Computed values

Task: estimate the GGA-PBE result for CdHgZn6S8 (P3m1, #156) (+2.25% shear strain between [11-20] and [1-100]).
Answer: electron effective mass 0.17 m_e

Task: estimate the MACE-MPA-0+D3(BJ) (machine-learned potential) result for CsBaClBr2 (P4/mmm) (remark: without LO-TO splitting).
Answer: highest zone-center phonon 215 cm-1